Calculated properties

crystal & symmetry & system & functional & defect formation enthalpy with the Fermi energy at midgap [eV] \\
\hline
Ba2Y(CO3)2F3 & Pbcn, no. 60 & point defect Dy_Y, in the growth that favours it most & r²SCAN with HSE06 band edges & -0.10 \\